Simulation summary

TASK gives a neutral nitrogen vacancy defect (6-fold site) in Zr4N5 (C2/m, monoclinic) (27-atom cell) a density of states within about 0.4 eV of the Fermi level of 0.245 states/eV per atom.
SOGGA predicts that a neutral Sc vacancy in LaScGa6 (P4/mmm) (32-atom cell) has a density of states within about 0.4 eV of the Fermi level of 0.476 states/eV per atom.
r2SCAN meta-GGA predicts that a neutral hydrogen interstitial in BaLaSb (I4/mmm, tetragonal) (30-atom cell) has a density of states within about 0.4 eV of the Fermi level of 1.011 states/eV per atom.
DFT (PBEsol) predicts that InGa2AlAs4 (C2/m) (remark: doubtful) has a density of states within about 0.4 eV of the Fermi level of 0.386 states/eV per atom.
r2SCAN meta-GGA gives a neutral germanium antisite on the titanium site in Hf3Ti3Ge2Si (P31m, trigonal) (27-atom cell) a density of states within about 0.4 eV of the Fermi level of 0.530 states/eV per atom.
HSE06 hybrid DFT predicts that a substitutional lithium impurity at the zinc site in Mg6ZnAl (C2/m, monoclinic) (1 in 4) has a density of states within about 0.4 eV of the Fermi level of 0.315 states/eV per atom.
r2SCAN+rVV10 predicts that a substitutional carbon impurity at the nitrogen site (next to 4 Cr, 1 Mo and 1 Ta) in TaMo2CrN2 (P4mm, tetragonal) (1 in 8) has a density of states within about 0.4 eV of the Fermi level of 0.372 states/eV per atom, a spin polarisation near the Fermi level of 6.23 %, a net spin moment of the cell of 7.774 μB and a largest spin moment on one atom of 2.273 μB.
rVV10 gives Zr2GaSb3 (P-4m2, tetragonal) a density of states within about 0.4 eV of the Fermi level of 0.419 states/eV per atom.
HSE12s predicts that a substitutional mercury impurity at the zinc site (12-fold site) in BaZn6Si2 (P4/mmm, tetragonal) (1 in 24) (remark: doubtful) has a density of states within about 0.4 eV of the Fermi level of 0.236 states/eV per atom.
r2SCAN+SOC gives SrAgCuGe2 (I-4m2, tetragonal) a density of states within about 0.4 eV of the Fermi level of 0.320 states/eV per atom.
DFT (PBEsol) gives a neutral tantalum antisite on the arsenic site (next to 4 As, 4 Ta and 1 V) in TaVSi2As2 (P4mm, tetragonal) (24-atom cell) a density of states within about 0.4 eV of the Fermi level of 0.349 states/eV per atom.
DFT (PBEsol) gives HfZr2TiN4 (I-4m2) a density of states within about 0.4 eV of the Fermi level of 0.386 states/eV per atom.
r2SCAN meta-GGA predicts that Sr2Cu (C2/m) has a density of states within about 0.4 eV of the Fermi level of 0.800 states/eV per atom.
DFT (PBEsol) predicts that Fe substituting for Co in ZrTaCoSi2 (I-4m2) (1 in 5) has a density of states within about 0.4 eV of the Fermi level of 0.794 states/eV per atom, a spin polarisation near the Fermi level of 6.05 %, a net spin moment of the cell of 7.891 μB and a largest spin moment on one atom of 1.646 μB.
r2SCAN+rVV10 gives a substitutional nickel impurity at the gold site in δ-AuSn (1 in 16) (remark: doubtful) a density of states within about 0.4 eV of the Fermi level of 0.296 states/eV per atom.
HSE12s predicts that TaNb7AsP7 (P2, monoclinic) has a density of states within about 0.4 eV of the Fermi level of 0.159 states/eV per atom.
r2SCAN+rVV10 gives Zr substituting for W (site 3 of 3) in Nb4W3C3N4 (P3m1) (16.7% Zr) a density of states within about 0.4 eV of the Fermi level of 0.238 states/eV per atom.
DFT (PBEsol) gives Sc6S5 (C2/m, monoclinic) a density of states within about 0.4 eV of the Fermi level of 0.487 states/eV per atom, a shear modulus (Hill average) of 52.55 GPa, a Young's modulus (Hill average) of 133.6 GPa, a Poisson's ratio (Hill average) of 0.271, a longitudinal speed of sound in a polycrystal of 6.823 km/s and a transverse speed of sound in a polycrystal of 3.823 km/s.
r2SCAN+SOC predicts that a substitutional copper impurity at the silver site in BeAg2SnTe4 (I-42m, tetragonal) (1 in 8) (remark: doubtful: the average over energy may be far from the value at the Fermi level itself, and can even change the other way) has a density of states within about 0.4 eV of the Fermi level of 0.175 states/eV per atom.
EV93 predicts that a neutral Ca vacancy in CaCu4Si3 (P4/mmm) (32-atom cell) has a density of states within about 0.4 eV of the Fermi level of 0.401 states/eV per atom.
GAM gives Ti2TaNb3Mn6 (I4mm, tetragonal) a density of states within about 0.4 eV of the Fermi level of 0.656 states/eV per atom and a spin polarisation near the Fermi level of -33.83 %.
HSE06+D3(BJ) predicts that a neutral Sn vacancy in ZrTaSn2Se8 (P2/m) (36-atom cell) (remark: doubtful: the cell, or its vacuum, may be too small for this result) has a density of states within about 0.4 eV of the Fermi level of 0.124 states/eV per atom.
DFT-LDA predicts that TiAgAuGa (P4/nmm) has a density of states within about 0.4 eV of the Fermi level of 0.819 states/eV per atom, a spin polarisation near the Fermi level of -0.30 % and a largest spin moment on one atom of 0.102 μB.
r2SCAN+SOC gives Ca2AgAuPb4 (P-4m2) a density of states within about 0.4 eV of the Fermi level of 0.444 states/eV per atom.